DFT results

Cu2Ni3Sc (P6/mmm, #191) by r2SCAN -> intraband plasma frequency 4.16 eV, root mean square (RMS) electron velocity on the Fermi surface 3.43 ×10⁵ m/s, ρ·λ 10.4 ×10⁻¹⁶ Ω m², minimum unscreened plasma frequency 3.83 eV, ω_p,max 4.75 eV, electrical resistivity times electron mean free path (ρ·λ) for transport along the best axis 8.77 ×10⁻¹⁶ Ω m²
Ga2Ni2Sr (I4/mmm, #139) by r2SCAN -> intraband plasma frequency 5.27 eV, root mean square (RMS) electron velocity on the Fermi surface 5.39 ×10⁵ m/s, ρ·λ 10.0 ×10⁻¹⁶ Ω m², minimum unscreened plasma frequency 4.65 eV, ω_p,max 5.55 eV, electrical resistivity times electron mean free path (ρ·λ) for transport along the best axis 8.54 ×10⁻¹⁶ Ω m²
Bi6Ca4Rh7 (Im-3m, #229) by r2SCAN -> intraband plasma frequency 2.63 eV, root mean square (RMS) electron velocity on the Fermi surface 4.00 ×10⁵ m/s, ρ·λ 30.2 ×10⁻¹⁶ Ω m²
LaPdSb (P6_3/mmc, #194) by r2SCAN+rVV10 -> intraband plasma frequency 1.10 eV, root mean square (RMS) electron velocity on the Fermi surface 2.50 ×10⁵ m/s, ρ·λ 157 ×10⁻¹⁶ Ω m², minimum unscreened plasma frequency 0.61 eV, ω_p,max 1.28 eV, electrical resistivity times electron mean free path (ρ·λ) for transport along the best axis 120 ×10⁻¹⁶ Ω m²
Rb3ScTh2Te6 (C2/m) by r2SCAN+rVV10 -> intraband plasma frequency 2.20 eV, root mean square (RMS) electron velocity on the Fermi surface 3.41 ×10⁵ m/s, ρ·λ 35.7 ×10⁻¹⁶ Ω m², minimum unscreened plasma frequency 1.08 eV, ω_p,max 2.59 eV, electrical resistivity times electron mean free path (ρ·λ) for transport along the best axis 25.8 ×10⁻¹⁶ Ω m²
Ag4CaMg (C2/m, #12) by r2SCAN -> intraband plasma frequency 5.91 eV, root mean square (RMS) electron velocity on the Fermi surface 8.65 ×10⁵ m/s, ρ·λ 13.0 ×10⁻¹⁶ Ω m², minimum unscreened plasma frequency 5.55 eV, ω_p,max 6.25 eV, electrical resistivity times electron mean free path (ρ·λ) for transport along the best axis 11.9 ×10⁻¹⁶ Ω m²
AgBa2In3Mg4 (P-4m2, #115) by r2SCAN -> intraband plasma frequency 3.63 eV, root mean square (RMS) electron velocity on the Fermi surface 5.47 ×10⁵ m/s, ρ·λ 21.8 ×10⁻¹⁶ Ω m², minimum unscreened plasma frequency 2.48 eV, ω_p,max 4.08 eV, electrical resistivity times electron mean free path (ρ·λ) for transport along the best axis 17.6 ×10⁻¹⁶ Ω m²
Mn2Pt5Zn (Pbam, #55) by r2SCAN -> intraband plasma frequency 3.86 eV, root mean square (RMS) electron velocity on the Fermi surface 4.67 ×10⁵ m/s, ρ·λ 17.0 ×10⁻¹⁶ Ω m², minimum unscreened plasma frequency 3.66 eV, ω_p,max 4.16 eV, electrical resistivity times electron mean free path (ρ·λ) for transport along the best axis 15.0 ×10⁻¹⁶ Ω m²
AuIr5Sc6 (Cmmm, #65) by r2SCAN -> intraband plasma frequency 4.72 eV, root mean square (RMS) electron velocity on the Fermi surface 6.23 ×10⁵ m/s, ρ·λ 14.5 ×10⁻¹⁶ Ω m², minimum unscreened plasma frequency 3.33 eV, ω_p,max 5.33 eV, electrical resistivity times electron mean free path (ρ·λ) for transport along the best axis 11.7 ×10⁻¹⁶ Ω m²
AlGaPd4Zr2 (P-3m1, #164) by r2SCAN -> intraband plasma frequency 4.55 eV, root mean square (RMS) electron velocity on the Fermi surface 4.43 ×10⁵ m/s, ρ·λ 11.7 ×10⁻¹⁶ Ω m², minimum unscreened plasma frequency 3.52 eV, ω_p,max 4.99 eV, electrical resistivity times electron mean free path (ρ·λ) for transport along the best axis 10.2 ×10⁻¹⁶ Ω m²
B2Ca2O6Yb (C2/m, #12) by r2SCAN -> intraband plasma frequency 0.72 eV, root mean square (RMS) electron velocity on the Fermi surface 1.24 ×10⁵ m/s, ρ·λ 245 ×10⁻¹⁶ Ω m², minimum unscreened plasma frequency 0.64 eV, ω_p,max 0.79 eV, electrical resistivity times electron mean free path (ρ·λ) for transport along the best axis 213 ×10⁻¹⁶ Ω m²
Br4I2MnTl2 (C2/m, #12) by r2SCAN+U+rVV10 -> intraband plasma frequency 0.27 eV, root mean square (RMS) electron velocity on the Fermi surface 1.97 ×10⁵ m/s, minimum unscreened plasma frequency 0.11 eV, ω_p,max 0.43 eV, electrical resistivity times electron mean free path (ρ·λ) for transport along the best axis 651 ×10⁻¹⁶ Ω m², spin polarization of the current 39 %
MgNi2Sc2 (Immm, #71) by r2SCAN -> intraband plasma frequency 4.18 eV, root mean square (RMS) electron velocity on the Fermi surface 3.94 ×10⁵ m/s, ρ·λ 12.1 ×10⁻¹⁶ Ω m², minimum unscreened plasma frequency 3.14 eV, ω_p,max 5.58 eV, electrical resistivity times electron mean free path (ρ·λ) for transport along the best axis 7.32 ×10⁻¹⁶ Ω m²
Zr9Mo4Ru (P63/mmc) by r2SCAN -> intraband plasma frequency 2.27 eV, root mean square (RMS) electron velocity on the Fermi surface 2.32 ×10⁵ m/s, ρ·λ 24.6 ×10⁻¹⁶ Ω m², minimum unscreened plasma frequency 2.19 eV, ω_p,max 2.43 eV, electrical resistivity times electron mean free path (ρ·λ) for transport along the best axis 22.2 ×10⁻¹⁶ Ω m²
La2Y3In4 (P21/c) by r2SCAN -> intraband plasma frequency 1.23 eV, root mean square (RMS) electron velocity on the Fermi surface 1.72 ×10⁵ m/s, ρ·λ 59.9 ×10⁻¹⁶ Ω m², minimum unscreened plasma frequency 1.01 eV, ω_p,max 1.45 eV, electrical resistivity times electron mean free path (ρ·λ) for transport along the best axis 47.5 ×10⁻¹⁶ Ω m²
Zr3Ti2 (C2/c) by r2SCAN -> intraband plasma frequency 2.44 eV, root mean square (RMS) electron velocity on the Fermi surface 2.38 ×10⁵ m/s, ρ·λ 21.8 ×10⁻¹⁶ Ω m², minimum unscreened plasma frequency 2.28 eV, ω_p,max 2.68 eV, electrical resistivity times electron mean free path (ρ·λ) for transport along the best axis 18.2 ×10⁻¹⁶ Ω m²
LaRhSc2 (P4/mmm, #123) by r2SCAN -> intraband plasma frequency 4.45 eV, root mean square (RMS) electron velocity on the Fermi surface 4.00 ×10⁵ m/s, ρ·λ 10.7 ×10⁻¹⁶ Ω m², minimum unscreened plasma frequency 2.10 eV, ω_p,max 5.24 eV, electrical resistivity times electron mean free path (ρ·λ) for transport along the best axis 7.85 ×10⁻¹⁶ Ω m²
GdY2Mg3HgAl2 (Amm2) by r2SCAN -> intraband plasma frequency 2.02 eV, root mean square (RMS) electron velocity on the Fermi surface 2.81 ×10⁵ m/s, ρ·λ 39.0 ×10⁻¹⁶ Ω m², minimum unscreened plasma frequency 1.27 eV, ω_p,max 2.93 eV, electrical resistivity times electron mean free path (ρ·λ) for transport along the best axis 19.7 ×10⁻¹⁶ Ω m²
NiPtZn (Amm2) by r2SCAN -> intraband plasma frequency 4.20 eV, root mean square (RMS) electron velocity on the Fermi surface 4.20 ×10⁵ m/s, ρ·λ 13.2 ×10⁻¹⁶ Ω m², minimum unscreened plasma frequency 3.86 eV, ω_p,max 4.64 eV, electrical resistivity times electron mean free path (ρ·λ) for transport along the best axis 11.5 ×10⁻¹⁶ Ω m²
AlBaPd2 (R-3m, #166) by r2SCAN -> intraband plasma frequency 4.60 eV, root mean square (RMS) electron velocity on the Fermi surface 6.34 ×10⁵ m/s, ρ·λ 15.8 ×10⁻¹⁶ Ω m², minimum unscreened plasma frequency 2.53 eV, ω_p,max 5.35 eV, electrical resistivity times electron mean free path (ρ·λ) for transport along the best axis 12.3 ×10⁻¹⁶ Ω m²
cerium monosilicide (Pnma, #62) by r2SCAN -> intraband plasma frequency 2.42 eV, root mean square (RMS) electron velocity on the Fermi surface 2.22 ×10⁵ m/s, ρ·λ 21.0 ×10⁻¹⁶ Ω m², minimum unscreened plasma frequency 2.17 eV, ω_p,max 2.85 eV, electrical resistivity times electron mean free path (ρ·λ) for transport along the best axis 15.2 ×10⁻¹⁶ Ω m²
FeNbV (Imma, #74) by r2SCAN -> intraband plasma frequency 3.76 eV, root mean square (RMS) electron velocity on the Fermi surface 3.11 ×10⁵ m/s, ρ·λ 12.0 ×10⁻¹⁶ Ω m², minimum unscreened plasma frequency 3.64 eV, ω_p,max 3.94 eV, electrical resistivity times electron mean free path (ρ·λ) for transport along the best axis 10.7 ×10⁻¹⁶ Ω m²
FeIrZr2 (Fm-3m, #225) by r2SCAN -> intraband plasma frequency 4.06 eV, root mean square (RMS) electron velocity on the Fermi surface 5.01 ×10⁵ m/s, ρ·λ 15.6 ×10⁻¹⁶ Ω m², spin polarization of the current 66 %
Au2Ga2LaSn (P-3m1, #164) by r2SCAN -> intraband plasma frequency 4.94 eV, root mean square (RMS) electron velocity on the Fermi surface 7.26 ×10⁵ m/s, ρ·λ 15.6 ×10⁻¹⁶ Ω m², minimum unscreened plasma frequency 3.92 eV, ω_p,max 5.38 eV, electrical resistivity times electron mean free path (ρ·λ) for transport along the best axis 13.5 ×10⁻¹⁶ Ω m²